Computed values

Q: What does B3LYP-D4/C-PCM with no outer waters give for [MoO2(C2O4)(OH)(H2O)]⁻ in aqueous solution (distorted octahedral, singlet, ligand bound by 2 carboxyl O; ligand, in any protonation state: oxalate)?
A: The shortest bond length from Mo to the ligand's carboxyl O is 2.073 Å, the longest bond length from Mo to the ligand's carboxyl O is 2.166 Å, the shortest bond length from Mo to oxo is 1.701 Å, the longest bond length from Mo to oxo is 1.708 Å, the bond length from Mo to hydroxide is 1.904 Å and the bond length from Mo to water is 2.444 Å.

Task: estimate the B3LYP-D4/C-PCM with no outer waters result for the [MoO2(C2O4)2]²⁻ dianion in the aqueous phase (distorted octahedral, singlet, ligand bound by 4 carboxyl O; ligand, in any protonation state: oxalate).
Answer: shortest bond length from Mo to the ligand's carboxyl O 2.024 Å, longest bond length from Mo to the ligand's carboxyl O 2.205 Å and bond length from Mo to oxo 1.703 Å